CaMg3(CO3)4 in R32, Ca-site Li (Li_{Ca}) by r²SCAN with HSE06 band edges (remark: further charges may be stable) → ZPL (e⁻ capture at q = 0) 5.26 eV, lattice reorganization energy λ (e⁻ capture, initial q = 0) 1.34 eV, avg. phonon energy (e⁻ capture at q = 0) 98 meV, lower-bound estimate of the Huang–Rhys parameter S for electron trapping in charge state 0 13.6, classical activation energy for non-radiative electron capture by a centre of charge 0 2.88 eV, free-to-bound emission peak (radiative electron capture, initial q = 0) 3.92 eV
Co13Ir2 intermetallic in P-1, (1-21) face, top layer Co13Ir2, then Co13Ir2 by r2SCAN → atom-projected moment m of the Co atoms closest to the surface 2.04 μB, atom-projected moment m of the Ir atoms closest to the surface 0.77 μB
C16 Zr2Fe, (110) face, top layer Zr, then 2 Fe and, on the other side, top layer 2 Zr, then Zr by r2SCAN → mean specific surface energy 1.83 J/m2, isotropic part of the mean tensile surface stress 0.2 N/m
Cs2V5O13 in I4mm, (110) surface, ending in O over O, half a plane of Cs, V and 2 O by r²SCAN+U → height of occupied surface states above the valence-band maximum (VBM) 0.17 eV, mean of the two principal surface stresses (tension positive) 0.8 N/m
BaZn(CO3)F2 in P63/m, (10-12) face, top layer F, then O by r2SCAN → specific surface energy 0.59 J/m2
strontium gallium aluminum selenide Sr2GaAlSe5 in Cmc21, Se-site N (N_{Se}), 4a site at x = 0, y = 0.31, z = 0.29, growth conditions giving the lowest defect formation energy by r²SCAN+rVV10 with HSE06 band edges → E_form (EF at midgap) 2.62 eV
RbSn2Br5 in I4/mcm, Br vacancy, site 16l at 0.16 0.66 0.36, in the growth that favours it most by r²SCAN+rVV10 with HSE06 band edges → formation energy in the +1 charge state with the Fermi level at the valence band maximum -1.24 eV, formation energy in the 0 charge state with the Fermi level at the valence band maximum 1.16 eV, formation energy in the -1 charge state with the Fermi level at the valence band maximum 3.87 eV
zinc beryllium sulfide Zn4BeS5 in I-4m2, (001) face, top layer a half-occupied layer of Be, then S by r2SCAN → outward relaxation of surface Be atoms relative to the slab center -0.97 angstrom
CuNiF4 in P21/c, (100) surface, ending in F over Cu and, on the other side, ending in F over Ni by r²SCAN+U → mean specific surface energy 0.74 J/m2, surface LUMO depth below the bulk conduction band minimum 0.74 eV, isotropic part of the mean tensile surface stress 2.3 N/m
YPS4 in I41/acd, Y-site Ca (Ca_{Y}), 8a site at x = 0, y = 0.25, z = 0.38, growth conditions giving the lowest defect formation energy by r²SCAN with HSE06 band edges → E_form (EF at midgap) -0.06 eV
zirconium iron silicide Zr2Fe3Si in P63/mmc, (0001) face, top layer a half-occupied layer of Si, then Zr by r2SCAN → atom-projected moment m of the Zr atoms closest to the surface 0.61 μB
Rb2PuO2Cl4 in C2/m, (001) face, top layer Rb, then O, from the bulk band edges by r²SCAN+rVV10 → ionization potential 6.36 eV
half-Heusler VRuSb in F-43m, Te on Sb's site, in the growth that favours it most by r²SCAN with HSE06 band edges → formation energy in the +1 charge state with the Fermi level at the valence band maximum 0.01 eV, formation energy in the 0 charge state with the Fermi level at the valence band maximum 1.17 eV
β-brass (CuZn) in Pm-3m, (110) face, top layer CuZn, then CuZn by r2SCAN → outward relaxation of surface Cu atoms relative to the slab center -0.09 angstrom, outward relaxation of surface Zn atoms relative to the slab center 0.12 angstrom
EuCo2Al9 intermetallic in P6/mmm, (10-10) face, top layer a half-occupied layer of EuAl, then 2 Al by r2SCAN → mean of the two principal surface stresses (tension positive) 0.4 N/m
PuB6 in Pm-3m, (111) surface, ending in 3 B over Pu by r2SCAN → mean of the two principal surface stresses (tension positive) 1.2 N/m